Simulation summary

PBEsol run on ZrAuCu (P-6m2), Cd substituting for Cu, 1 in 12 finished: density of states within about 0.4 eV of the Fermi level = 0.573 states/eV per atom